Calculated properties

We ran DFT-PBE on K₃SI (space group R3) and found that its formation energy per atom is -1.2 eV per atom. When ScLaSb₂O₆ (space group R3m) is calculated with r2SCAN+rVV10 (remark: doubtful: it includes the strain energy of another functional's geometry), the formation energy per atom is -2.6 eV per atom. When InAlAsBi (space group Pm) is calculated with SevenNet-0 (machine-learned potential), the formation energy per atom is -0.1 eV per atom. We ran SevenNet-0 (machine-learned potential) on ZrSe₂ (space group P4₂/nmc) (remark: doubtful: it includes the strain energy of another functional's geometry) and found that its formation energy per atom is -1.2 eV per atom. We ran DFT-PBE on BAlNSb (space group Pmm2) (remark: doubtful: it includes the strain energy of another functional's geometry) and found that its formation energy per atom is 0.0 eV per atom. When Ga₂In₂NSb₃ (space group R3m) is calculated with revPBE, the formation energy per atom is 0.0 eV per atom. When Al₂Zn₂Na (space group I4/mmm) is calculated with DFT-PBE (remark: doubtful: it includes the strain energy of another functional's geometry), the formation energy per atom is 0.1 eV per atom. We ran PET-OMat-S (machine-learned potential) on Co₆WAl (space group P6̄m2) and found that its formation energy per atom is -0.1 eV per atom. When NiAs-type TiSb (space group P6₃/mmc) (P63/mmc before relaxation) is calculated with PET-OMAD-S (machine-learned potential), the formation energy per atom is -0.5 eV per atom. Measurements on it find a formation enthalpy of -140.6 kJ/mol, or -0.7286 eV/atom (combustion calorimetry). When PbZn₃SSe₂Te (space group Pm) is calculated with PET-OMAD-S (machine-learned potential), the formation energy per atom is -0.5 eV per atom. We ran PBE+D3(BJ) on Na₂K₂OI₂ (space group I4/mmm) (remark: doubtful: it includes the strain energy of another functional's geometry) and found that its formation energy per atom is -1.4 eV per atom. When Ga₃Al₂N₃As₂ (space group R3m) is calculated with PET-MAD-S 1.6 (machine-learned potential) (remark: doubtful: it includes the strain energy of another functional's geometry), the formation energy per atom is -0.2 eV per atom. When PdCo₂Fe (space group P4/mmm) is calculated with DFT (LDA) (remark: doubtful: it includes the strain energy of another functional's geometry), the formation energy per atom is 0.1 eV per atom. We ran DFT-PBE on Ti₃WN₄ (space group P3̄m1) (remark: doubtful: it includes the strain energy of another functional's geometry) and found that its formation energy per atom is -1.2 eV per atom. We ran MACE-MPA-0 (machine-learned potential) on ZrHfSr₂O₆ (space group C2/m) and found that its formation energy per atom is -3.5 eV per atom. We ran PBE+U on V₄BaRb₂O₁₂ (space group P4/mmm) and found that its formation energy per atom is -2.6 eV per atom.